First-principles data

monoclinic MgMo₃O₆ (Cm) was studied in r2SCAN, where its E_f equals -2.04 eV atom⁻¹.

WFe3C (P4/mmm) was studied in r2SCAN, where its mean atomic volume equals 11.5 Å3/atom.

monoclinic Zr₄TaB₂ (P2₁/m) was studied in r2SCAN, where its total magnetic moment per atom equals 0.00 Bohr magnetons per atom.

tetragonal Tb₁₃Cr₃Ge₂Te₁₂ (P4mm) was studied in r2SCAN, where its bulk modulus B_0 equals 64 GPa.

Within r2SCAN, monoclinic Zr₄V₃CrAs₄ (P2₁/m) is found to have a total magnetic moment per atom of 0.00 Bohr magnetons per atom.

Within r2SCAN, cubic Mn₂Ge (Fm-3m) is found to have a bulk modulus B_0 of 71 GPa.

Within r2SCAN, orthorhombic MgNpRuO₆ (Pmmn) is found to have an E_f of -2.41 eV atom⁻¹.

Within r2SCAN, orthorhombic Co₃MoN₄ (Pmn2₁) is found to have a mean atomic volume of 11.3 Å3/atom.

Within r2SCAN, orthorhombic Y₂RuO₅ (Pnma) is found to have a mean atomic volume of 13.6 Å3/atom.

Within r2SCAN, orthorhombic La₆Fe₂Ga (Immm) is found to have a bulk modulus B_0 of 36 GPa.

tetragonal Ti₄Mn₆AlGe (I4mm) was studied in r2SCAN, where its total magnetic moment per atom equals 0.94 Bohr magnetons per atom.

monoclinic Ti₂Si₂O₇ (P2₁/c) was studied in r²SCAN+U, where its shear modulus G equals 75 GPa and its tensile modulus equals 195 GPa.